First-principles data

compound, space group, system, theory, result
cubic ordered K₀.₂₅Li₀.₇₅TaO₃, Im3̄, -, GGA-PBEsol, lattice parameter a 7.609 angstrom; mass per unit volume 7.355 g/cm^3; average nearest-neighbor distance 2.043 angstrom
tetragonal Mn₃P (manganese phosphide), I4̄, uniaxially strained by +0.8% along [001], GGA-PBEsol, DOS within ~0.4 eV of EF 1.170 states/eV per atom; spin polarization near the Fermi level -2.43 %; maximum site-projected spin moment 0.755 Bohr magnetons; elastic strain energy 0.812 meV per atom; stress along the uniaxial loading direction (positive for tension) 2.632 GPa